Relaxed structures from a DFT study of SiH2I2 adsorbed on Si-terminated tetragonal WSi2(112) precovered with 8.0 Cl per nm²

They can include metastable forms and reference structures, such as a clean host or a free molecule. Learned potentials proposed many of the starting structures, and made any amorphous part.

A slab (Cl10H2I2Si61W24), relaxed in rev-vdW-DF2 with the first 48 atoms held:
99
Lattice="12.8777 0 0 -3.2607 9.6582 0 0 0 27.5" pbc="T T F"
Si 3.079 3.092 6
Si 9.518 3.092 6
Si -0.154 6.311 6
Si 6.285 6.311 6
Si 3.051 9.531 6
Si 9.49 9.531 6
Si 5.51 2.3 6.67
Si 11.949 2.3 6.67
Si 2.276 5.519 6.67
Si 8.715 5.519 6.67
Si -0.957 8.739 6.67
Si 5.482 8.739 6.67
W 1.479 1.485 7.322
W 7.918 1.485 7.322
W 4.685 4.705 7.322
W 11.124 4.705 7.322
W 1.451 7.924 7.322
W 7.89 7.924 7.322
Si 3.887 0.671 7.973
Si 10.326 0.671 7.973
Si 0.654 3.89 7.973
Si 7.093 3.89 7.973
Si 3.86 7.109 7.973
Si 10.299 7.109 7.973
Si 3.085 3.098 8.643
Si 9.524 3.098 8.643
Si -0.148 6.317 8.643
Si 6.29 6.317 8.643
Si 3.057 9.537 8.643
Si 9.496 9.537 8.643
W 5.493 2.283 9.294
W 11.932 2.283 9.294
W 2.26 5.503 9.294
W 8.699 5.503 9.294
W -0.973 8.722 9.294
W 5.465 8.722 9.294
Si 1.462 1.468 9.946
Si 7.901 1.468 9.946
Si 4.668 4.688 9.946
Si 11.107 4.688 9.946
Si 1.435 7.907 9.946
Si 7.874 7.907 9.946
Si 3.893 0.676 10.616
Si 10.332 0.676 10.616
Si 0.66 3.896 10.616
Si 7.099 3.896 10.616
Si 3.866 7.115 10.616
Si 10.304 7.115 10.616
W 3.063 3.088 11.245
W 3.047 9.538 11.245
W 9.517 3.08 11.26
W -0.152 6.303 11.267
W 6.288 6.315 11.253
W 9.475 9.53 11.284
Si 11.995 2.227 11.892
Si 2.268 5.52 11.868
Si 8.692 5.478 11.912
Si -0.948 8.769 11.894
Si 5.477 8.756 11.871
Si 5.509 2.288 12.017
Si 11.065 4.809 12.599
Si 7.905 1.504 12.695
Si 4.689 4.687 12.723
Si 7.849 7.911 12.734
Si 1.461 1.504 12.84
Si 1.448 7.898 12.794
W 3.87 7.128 13.112
W 10.31 7.135 13.12
W 3.91 0.688 13.213
W 10.287 0.695 13.236
W 7.139 3.945 13.245
W 0.706 3.952 13.199
Si 3.112 3.119 13.809
Si 6.2 6.343 13.83
Si 3.03 9.533 13.83
Si -0.188 6.302 13.858
Si -3.143 9.426 13.881
Si 11.292 2.988 14.043
Si 9.046 2.746 14.536
Si 2.499 5.498 14.474
Si 8.622 5.806 14.501
Si -0.75 8.626 14.543
Si 5.309 8.856 14.486
Cl 11.558 0.18 15.46
Si 4.552 1.458 15.499
Cl 6.012 3.243 15.48
Cl -0.03 3.241 15.59
Cl 2.327 5.661 16.54
Cl 5.435 8.543 16.543
Cl 9.027 2.444 16.61
Cl 8.489 5.978 16.581
Cl -1.012 8.486 16.616
Cl 5.599 0.239 16.849
Cl 3.16 2.311 16.826
H -1.228 5.309 17.337
Si -1.257 5.062 18.802
I -0.534 2.746 19.209
H 10.257 5.225 19.368
I 0.244 6.668 19.888

A slab (Cl10H2I2Si61W24), relaxed in rev-vdW-DF2 with the first 48 atoms held:
99
Lattice="12.8777 0 0 -3.2607 9.6582 0 0 0 27.5" pbc="T T F"
Si 3.079 3.092 6
Si 9.518 3.092 6
Si -0.154 6.311 6
Si 6.285 6.311 6
Si 3.051 9.531 6
Si 9.49 9.531 6
Si 5.51 2.3 6.67
Si 11.949 2.3 6.67
Si 2.276 5.519 6.67
Si 8.715 5.519 6.67
Si -0.957 8.739 6.67
Si 5.482 8.739 6.67
W 1.479 1.485 7.322
W 7.918 1.485 7.322
W 4.685 4.705 7.322
W 11.124 4.705 7.322
W 1.451 7.924 7.322
W 7.89 7.924 7.322
Si 3.887 0.671 7.973
Si 10.326 0.671 7.973
Si 0.654 3.89 7.973
Si 7.093 3.89 7.973
Si 3.86 7.109 7.973
Si 10.299 7.109 7.973
Si 3.085 3.098 8.643
Si 9.524 3.098 8.643
Si -0.148 6.317 8.643
Si 6.29 6.317 8.643
Si 3.057 9.537 8.643
Si 9.496 9.537 8.643
W 5.493 2.283 9.294
W 11.932 2.283 9.294
W 2.26 5.503 9.294
W 8.699 5.503 9.294
W -0.973 8.722 9.294
W 5.465 8.722 9.294
Si 1.462 1.468 9.946
Si 7.901 1.468 9.946
Si 4.668 4.688 9.946
Si 11.107 4.688 9.946
Si 1.435 7.907 9.946
Si 7.874 7.907 9.946
Si 3.893 0.676 10.616
Si 10.332 0.676 10.616
Si 0.66 3.896 10.616
Si 7.099 3.896 10.616
Si 3.866 7.115 10.616
Si 10.304 7.115 10.616
W 3.073 3.082 11.229
W 9.499 3.084 11.224
W 3.049 9.534 11.237
W 9.482 9.525 11.239
W -0.14 6.328 11.32
W 6.288 6.309 11.261
Si 2.259 5.513 11.91
Si 8.724 5.499 11.876
Si -0.949 8.736 11.9
Si 5.486 8.764 11.875
Si 5.496 2.283 12.01
Si 11.933 2.303 12.017
Si 11.078 4.636 12.746
Si 4.674 4.666 12.748
Si 1.482 7.933 12.677
Si 1.424 1.48 12.761
Si 7.875 1.487 12.787
Si 7.865 7.904 12.762
W 3.903 7.144 13.105
W 3.899 0.676 13.201
W 10.334 0.688 13.201
W 0.702 3.936 13.188
W 7.129 3.941 13.207
W 10.327 7.142 13.156
Si 3.085 3.034 13.793
Si 9.497 3.115 13.814
Si 6.221 6.319 13.845
Si 3.029 9.471 13.83
Si 9.425 9.541 13.808
Si -0.346 6.144 13.977
Si 8.659 5.733 14.396
Si 2.774 5.347 14.514
Si 5.451 8.846 14.497
Si -1.182 9.038 14.514
Cl 6.235 3.042 15.449
Si 4.601 1.375 15.478
Si 11.012 1.524 15.452
Cl -0.177 3.069 15.486
Cl 0.604 6.7 15.826
Cl 3.473 5.446 16.492
Cl 5.387 8.595 16.57
Cl -1.398 8.964 16.588
Cl 9.603 2.6 16.679
Cl 5.577 0.085 16.82
Cl 3.299 2.293 16.839
Cl 11.753 0.314 16.982
H -1.683 5.593 17.191
I 7.977 5.97 17.265
Si 10.232 5.605 18.32
H 10.133 4.334 19.073
I -2.201 7.409 19.894

A slab (Cl10H2I2Si61W24), relaxed in rev-vdW-DF2 with the first 48 atoms held:
99
Lattice="12.8777 0 0 -3.2607 9.6582 0 0 0 27.5" pbc="T T F"
Si 3.079 3.092 6
Si 9.518 3.092 6
Si -0.154 6.311 6
Si 6.285 6.311 6
Si 3.051 9.531 6
Si 9.49 9.531 6
Si 5.51 2.3 6.67
Si 11.949 2.3 6.67
Si 2.276 5.519 6.67
Si 8.715 5.519 6.67
Si -0.957 8.739 6.67
Si 5.482 8.739 6.67
W 1.479 1.485 7.322
W 7.918 1.485 7.322
W 4.685 4.705 7.322
W 11.124 4.705 7.322
W 1.451 7.924 7.322
W 7.89 7.924 7.322
Si 3.887 0.671 7.973
Si 10.326 0.671 7.973
Si 0.654 3.89 7.973
Si 7.093 3.89 7.973
Si 3.86 7.109 7.973
Si 10.299 7.109 7.973
Si 3.085 3.098 8.643
Si 9.524 3.098 8.643
Si -0.148 6.317 8.643
Si 6.29 6.317 8.643
Si 3.057 9.537 8.643
Si 9.496 9.537 8.643
W 5.493 2.283 9.294
W 11.932 2.283 9.294
W 2.26 5.503 9.294
W 8.699 5.503 9.294
W -0.973 8.722 9.294
W 5.465 8.722 9.294
Si 1.462 1.468 9.946
Si 7.901 1.468 9.946
Si 4.668 4.688 9.946
Si 11.107 4.688 9.946
Si 1.435 7.907 9.946
Si 7.874 7.907 9.946
Si 3.893 0.676 10.616
Si 10.332 0.676 10.616
Si 0.66 3.896 10.616
Si 7.099 3.896 10.616
Si 3.866 7.115 10.616
Si 10.304 7.115 10.616
W 3.067 3.081 11.219
W -0.153 6.309 11.244
W 9.501 9.532 11.25
W 9.514 3.103 11.271
W 6.271 6.314 11.257
W 3.045 9.515 11.259
Si 11.903 2.319 11.893
Si 2.332 5.458 11.882
Si 8.725 5.484 11.916
Si -0.947 8.709 11.913
Si 5.475 8.737 11.889
Si 5.47 2.336 12.026
Si 11.141 4.729 12.586
Si 7.876 1.489 12.682
Si 7.857 7.913 12.739
Si 1.404 8.019 12.67
Si 1.441 1.465 12.762
Si 4.647 4.656 12.85
W 10.362 0.708 13.142
W 0.646 3.9 13.147
W 3.881 0.72 13.215
W 7.174 3.946 13.21
W 10.334 7.135 13.162
W 3.906 7.156 13.207
Si 6.232 6.337 13.81
Si 9.434 9.453 13.842
Si 3.052 9.588 13.849
Si 2.985 3.164 13.86
Si 1.566 6.112 14.073
Si 9.243 2.762 14.241
Si -0.646 2.129 14.489
Si -0.76 5.874 14.513
Si 8.557 5.882 14.514
Si -1.027 8.919 14.524
Si 5.445 8.993 14.518
Si 4.585 1.541 15.474
Cl 6.171 3.193 15.459
Cl 3.093 6.475 15.605
Cl 9.311 2.803 16.34
Cl -0.349 1.932 16.537
Cl -0.884 5.436 16.544
Cl 8.362 6.122 16.574
Cl 5.539 8.735 16.578
Cl -1.205 8.844 16.593
Cl 3.288 2.583 16.794
Cl 5.526 0.284 16.87
H 5.258 5.484 17.323
Si 5.022 5.288 18.777
H 5.341 3.905 19.215
I 2.642 5.725 19.223
I 6.459 6.855 19.998

A slab (Cl10H2I2Si61W24), relaxed in rev-vdW-DF2 with the first 48 atoms held:
99
Lattice="12.8777 0 0 -3.2607 9.6582 0 0 0 27.5" pbc="T T F"
Si 3.079 3.092 6
Si 9.518 3.092 6
Si -0.154 6.311 6
Si 6.285 6.311 6
Si 3.051 9.531 6
Si 9.49 9.531 6
Si 5.51 2.3 6.67
Si 11.949 2.3 6.67
Si 2.276 5.519 6.67
Si 8.715 5.519 6.67
Si -0.957 8.739 6.67
Si 5.482 8.739 6.67
W 1.479 1.485 7.322
W 7.918 1.485 7.322
W 4.685 4.705 7.322
W 11.124 4.705 7.322
W 1.451 7.924 7.322
W 7.89 7.924 7.322
Si 3.887 0.671 7.973
Si 10.326 0.671 7.973
Si 0.654 3.89 7.973
Si 7.093 3.89 7.973
Si 3.86 7.109 7.973
Si 10.299 7.109 7.973
Si 3.085 3.098 8.643
Si 9.524 3.098 8.643
Si -0.148 6.317 8.643
Si 6.29 6.317 8.643
Si 3.057 9.537 8.643
Si 9.496 9.537 8.643
W 5.493 2.283 9.294
W 11.932 2.283 9.294
W 2.26 5.503 9.294
W 8.699 5.503 9.294
W -0.973 8.722 9.294
W 5.465 8.722 9.294
Si 1.462 1.468 9.946
Si 7.901 1.468 9.946
Si 4.668 4.688 9.946
Si 11.107 4.688 9.946
Si 1.435 7.907 9.946
Si 7.874 7.907 9.946
Si 3.893 0.676 10.616
Si 10.332 0.676 10.616
Si 0.66 3.896 10.616
Si 7.099 3.896 10.616
Si 3.866 7.115 10.616
Si 10.304 7.115 10.616
W 3.066 3.088 11.248
W 9.509 3.082 11.224
W 3.047 9.535 11.247
W -0.171 6.321 11.28
W 6.289 6.31 11.264
W 9.491 9.515 11.27
Si 2.278 5.522 11.874
Si 8.741 5.499 11.851
Si 5.479 8.758 11.873
Si 5.503 2.296 12
Si 11.913 2.296 12.01
Si -0.943 8.723 11.961
Si 1.449 1.519 12.65
Si 4.689 4.679 12.735
Si 7.852 7.902 12.709
Si 7.895 1.494 12.755
Si 11.101 4.66 12.772
Si 1.448 7.947 12.83
W 3.883 7.141 13.116
W 3.918 0.731 13.224
W 10.339 0.672 13.211
W 0.71 3.895 13.17
W 7.14 3.933 13.188
W 10.261 7.133 13.189
Si 3.091 3.13 13.829
Si 9.528 3.134 13.802
Si 0.101 6.175 13.812
Si 3.065 9.519 13.83
Si 9.409 9.489 13.846
Si 6.174 6.319 13.852
Si 8.518 5.755 14.333
Si 2.51 5.492 14.496
Si 5.442 8.831 14.507
Si -1.247 9.575 14.609
Cl 6.4 3.038 15.433
Cl -1.289 6.633 15.39
Si 4.709 1.504 15.465
Si 10.993 1.49 15.451
Cl -0.159 3.027 15.461
Cl 2.226 5.721 16.562
Cl 5.354 8.509 16.58
Cl 9.602 2.525 16.728
Cl -1.255 9.478 16.689
Cl 3.562 2.697 16.797
Cl 5.539 0.175 16.867
Cl 11.746 0.244 16.958
I 8.228 6.024 17.2
H -1.579 4.841 17.58
Si 10.244 5.257 18.529
H 9.736 4.182 19.415
I -1.876 7.151 19.862

A slab (Cl10Si60W24), relaxed in rev-vdW-DF2 with the first 48 atoms held:
94
Lattice="12.8777 0 0 -3.2607 9.6582 0 0 0 27.5" pbc="T T F"
Si 3.079 3.092 6
Si 9.518 3.092 6
Si -0.154 6.311 6
Si 6.285 6.311 6
Si 3.051 9.531 6
Si 9.49 9.531 6
Si 5.51 2.3 6.67
Si 11.949 2.3 6.67
Si 2.276 5.519 6.67
Si 8.715 5.519 6.67
Si -0.957 8.739 6.67
Si 5.482 8.739 6.67
W 1.479 1.485 7.322
W 7.918 1.485 7.322
W 4.685 4.705 7.322
W 11.124 4.705 7.322
W 1.451 7.924 7.322
W 7.89 7.924 7.322
Si 3.887 0.671 7.973
Si 10.326 0.671 7.973
Si 0.654 3.89 7.973
Si 7.093 3.89 7.973
Si 3.86 7.109 7.973
Si 10.299 7.109 7.973
Si 3.085 3.098 8.643
Si 9.524 3.098 8.643
Si -0.148 6.317 8.643
Si 6.29 6.317 8.643
Si 3.057 9.537 8.643
Si 9.496 9.537 8.643
W 5.493 2.283 9.294
W 11.932 2.283 9.294
W 2.26 5.503 9.294
W 8.699 5.503 9.294
W -0.973 8.722 9.294
W 5.465 8.722 9.294
Si 1.462 1.468 9.946
Si 7.901 1.468 9.946
Si 4.668 4.688 9.946
Si 11.107 4.688 9.946
Si 1.435 7.907 9.946
Si 7.874 7.907 9.946
Si 3.893 0.676 10.616
Si 10.332 0.676 10.616
Si 0.66 3.896 10.616
Si 7.099 3.896 10.616
Si 3.866 7.115 10.616
Si 10.304 7.115 10.616
W 3.062 3.088 11.246
W 3.047 9.538 11.244
W 9.517 3.08 11.259
W -0.151 6.303 11.265
W 6.289 6.314 11.253
W 9.475 9.532 11.287
Si 11.995 2.228 11.895
Si 2.267 5.52 11.867
Si 8.693 5.478 11.911
Si -0.948 8.77 11.894
Si 5.478 8.756 11.87
Si 5.51 2.287 12.017
Si 11.065 4.807 12.599
Si 7.906 1.502 12.694
Si 4.689 4.686 12.722
Si 7.851 7.91 12.735
Si 1.46 1.507 12.848
Si 1.45 7.898 12.79
W 3.872 7.128 13.111
W 10.312 7.133 13.118
W 3.912 0.686 13.213
W 10.288 0.695 13.233
W 7.139 3.944 13.243
W 0.704 3.953 13.206
Si 3.111 3.116 13.812
Si 6.203 6.342 13.829
Si 3.033 9.532 13.828
Si -0.186 6.302 13.852
Si -3.132 9.422 13.882
Si 11.29 2.991 14.051
Si 9.043 2.74 14.532
Si 2.51 5.494 14.472
Si 8.633 5.795 14.501
Si -0.734 8.614 14.547
Si 5.314 8.852 14.484
Cl 11.564 0.185 15.452
Si 4.557 1.459 15.496
Cl 6.008 3.248 15.476
Cl -0.075 3.298 15.632
Cl 2.353 5.663 16.538
Cl 5.443 8.531 16.54
Cl 9.008 2.423 16.601
Cl 8.531 5.955 16.576
Cl -0.984 8.447 16.617
Cl 5.614 0.25 16.847
Cl 3.159 2.304 16.823
